Simulation summary

Compound  Symmetry  System  Theory  Remark  Result
corundum (Al2O3)  -  N-on-O substitution next to an Y-on-Al substitution (NO–YAl)  PBE0  N_O–Y_Al(+4) may not be converged; the host may rearrange around N_O–Y_Al(+4)  binding energy (positive if they attract) (N_O(+3) + Y_Al(+1) → N_O–Y_Al(+4)) 0.84 eV
diamond cubic Si  Fd-3m  Bi on Si's site next to a vacancy of Si  DFT-HSE06  -  binding energy (positive if they attract) (Fermi level at the valence band's top) 1.14 eV; binding energy (positive if they attract) (Fermi level at mid-gap) 1.76 eV; binding energy (positive if they attract) (between neutral defects) 2.29 eV
β-Ga2O3  #12  Be-on-Ga substitution next to the Ga self-interstitial (Be_{Ga}–Ga_{i})  DFT-HSE06  Be_Ga–Ga_i(+2) has rearranged away from the named sites  binding energy (positive if they attract) (Be_Ga(-1) + Ga_i(+3) → Be_Ga–Ga_i(+2)) 3.07 eV
hexagonal GaN  -  Be-on-Ga substitution next to an interstitial F atom (Be_{Ga}–F_{i})  DFT-HSE06  Be_Ga–F_i can rearrange into a lower defect; F_i can rearrange into a lower defect  binding energy (positive if they attract) (Be_Ga(-1) + F_i(+1) → Be_Ga–F_i(0)) 1.80 eV; binding energy (positive if they attract) (Be_Ga(-1) + F_i(0) → Be_Ga–F_i(-1)) 0.97 eV; binding energy (positive if they attract) (Be_Ga(-1) + F_i(-1) → Be_Ga–F_i(-2)) -0.55 eV